According to PBEsol, CuS2 (space group Pnnm) has a logarithmic mean energy of the phonons that couple of 18.2 meV, a London penetration depth without defects of 46 nm, a coherence length without defects of 1574 nm and a product of λ and the phonons' mean square energy of 218 meV².
At the PBEsol level, HfSiS (space group P4/nmm) shows a logarithmic mean energy of the phonons that couple of 26.3 meV and a product of λ and the phonons' mean square energy of 151 meV².
According to PBEsol, Rh₂SrSbAs (space group I4mm) has a logarithmic mean energy of the phonons that couple of 8.1 meV, a London penetration depth without defects of 64 nm, a coherence length without defects of 256 nm, a spread of the superconducting gap over the Fermi surface of 87 % and a product of λ and the phonons' mean square energy of 95 meV².
At the PBEsol level, AlZnPtLi (space group F4̄3m) shows a logarithmic mean energy of the phonons that couple of 14.3 meV, a London penetration depth without defects of 28 nm, a coherence length without defects of 10082 nm and a product of λ and the phonons' mean square energy of 193 meV².
According to PBEsol, Re₂Hf (space group Fd3̄m) has a logarithmic mean energy of the phonons that couple of 13.0 meV, a London penetration depth without defects of 52 nm, a coherence length without defects of 19 nm, a spread of the superconducting gap over the Fermi surface of 29 % and a product of λ and the phonons' mean square energy of 263 meV².
According to PBEsol, Pb₃In (space group R3̄m) has a logarithmic mean energy of the phonons that couple of 5.2 meV, a London penetration depth without defects of 33 nm, a coherence length without defects of 163 nm, a spread of the superconducting gap over the Fermi surface of 30 % and a product of λ and the phonons' mean square energy of 44 meV².
According to PBEsol, BiTlAu₂ (space group P6̄m2) has a logarithmic mean energy of the phonons that couple of 5.5 meV, a London penetration depth without defects of 37 nm, a coherence length without defects of 1267 nm and a product of λ and the phonons' mean square energy of 28 meV².
At the PBEsol level, AuTi₆Sb (space group Pm3̄) shows a logarithmic mean energy of the phonons that couple of 21.4 meV, a London penetration depth without defects of 76 nm, a coherence length without defects of 1115 nm and a product of λ and the phonons' mean square energy of 215 meV².
According to PBEsol, Al₃MoZrSc (space group R3̄m) has a logarithmic mean energy of the phonons that couple of 19.1 meV, a London penetration depth without defects of 81 nm, a coherence length without defects of 2484 nm and a product of λ and the phonons' mean square energy of 169 meV².
According to PBEsol, AlMg₂La (space group F4̄3m) has a logarithmic mean energy of the phonons that couple of 12.7 meV and a product of λ and the phonons' mean square energy of 70 meV².
At the r²SCAN level, ZrGe₂ (space group Cmcm) shows a logarithmic mean energy of the phonons that couple of 19.5 meV and a product of λ and the phonons' mean square energy in r2SCAN of 141 meV².
According to PBEsol, rock-salt BiY has a logarithmic mean energy of the phonons that couple of 12.2 meV and a product of λ and the phonons' mean square energy of 26 meV².
At the PBEsol level, PdSn2 (space group Fm-3m) shows a logarithmic mean energy of the phonons that couple of 9.6 meV, a London penetration depth without defects of 36 nm, a coherence length without defects of 3725 nm and a product of λ and the phonons' mean square energy of 58 meV².
According to PBEsol, Li₃Ge (space group Fm3̄m) has a logarithmic mean energy of the phonons that couple of 18.0 meV, a London penetration depth without defects of 40 nm, a coherence length without defects of 1074 nm and a product of λ and the phonons' mean square energy of 336 meV².
According to PBEsol, AlLu₃ (space group Pm3̄m) has a logarithmic mean energy of the phonons that couple of 10.5 meV, a London penetration depth without defects of 57 nm, a coherence length without defects of 1889 nm and a product of λ and the phonons' mean square energy of 66 meV².
At the r²SCAN level, Ir₃Hf₃GeSi₂ (space group P6̄2m) shows a logarithmic mean energy of the phonons that couple of 11.0 meV, a London penetration depth without defects in r2SCAN of 93 nm, a coherence length without defects in r2SCAN of 135 nm, a spread of the superconducting gap over the Fermi surface in r2SCAN of 53 % and a product of λ and the phonons' mean square energy in r2SCAN of 166 meV².